First-principles data

PBEsol on rescaled r²SCAN geometries run on TaB2 [P6/mmm], F trapped at a vacancy of Ta (remark: not checked against measurements; the real crystal is probably full of vacancies, unlike this ideal one) finished: log10 of the vacancy-to-host-atom ratio at which half of the fluorine is trapped at 100 °C = -52.9, log10 of the vacancy-to-host-atom ratio at which half of the fluorine is trapped at 400 °C = -29.7, log10 of the vacancy-to-host-atom ratio at which half of the fluorine is trapped at 800 °C = -19.0
r²SCAN+rVV10 on rescaled r²SCAN geometries run on NiSi2 (nickel disilicide) [Fm-3m], F bound to the Si vacancy (remark: not checked against measurements) finished: log10 of the vacancy-to-host-atom ratio at which half of the fluorine is trapped at 100 °C = -16.4, log10 of the vacancy-to-host-atom ratio at which half of the fluorine is trapped at 400 °C = -9.6, log10 of the vacancy-to-host-atom ratio at which half of the fluorine is trapped at 800 °C = -6.4
RPBE on rescaled r²SCAN geometries run on Ti2AlC [P63/mmc], F bound to the Al vacancy (remark: not checked against measurements) finished: log10 of the vacancy-to-host-atom ratio at which half of the fluorine is trapped at 100 °C = -22.9, log10 of the vacancy-to-host-atom ratio at which half of the fluorine is trapped at 400 °C = -12.8, log10 of the vacancy-to-host-atom ratio at which half of the fluorine is trapped at 800 °C = -8.2
r²SCAN+rVV10 on rescaled r²SCAN geometries run on Re [P63/mmc], F trapped at a vacancy (remark: not checked against measurements) finished: log10 of the vacancy-to-host-atom ratio at which half of the fluorine is trapped at 100 °C = -49.4, log10 of the vacancy-to-host-atom ratio at which half of the fluorine is trapped at 400 °C = -27.6, log10 of the vacancy-to-host-atom ratio at which half of the fluorine is trapped at 800 °C = -17.5